First-principles data

- gaseous Se(NH2)(NEt2), name: amido(diethylamido)selenium: ωB97X-D3(BJ) zero-point energy 4.537 eV
- gaseous MgPh2, name: diphenylmagnesium: ωB97X-D3(BJ) zero-point energy 4.940 eV
- gaseous CoH(cod)⁻, doublet, anion of: (1,5-cyclooctadiene)hydridocobalt: ωB97X-D3(BJ) zero-point energy 5.005 eV
- gaseous Fe(cod)⁻, quartet, anion of: (1,5-cyclooctadiene)iron: ωB97X-D3(BJ) (remark: a ground state's spin is unsure; more diffuse functions might bind the anion more) zero-point energy 4.890 eV
- gaseous Pt(CO)3(PMe3)⁺, doublet, cation of: tricarbonyl(trimethylphosphine)platinum: ωB97X-D3(BJ) zero-point energy 3.799 eV
- gaseous MoCl5(hmds)⁺, doublet, rearranged, cation of: (bis(trimethylsilyl)amido)pentachloromolybdenum: ωB97X-D3(BJ) (remark: the ion is at best metastable) zero-point energy 6.510 eV